Computed values

Q: What does GGA-PBEsol give for Au2InGa2 [P63/mmc] (+1% uniaxial strain along [0001])?
A: The atomic volume is 20.0 Å3/atom.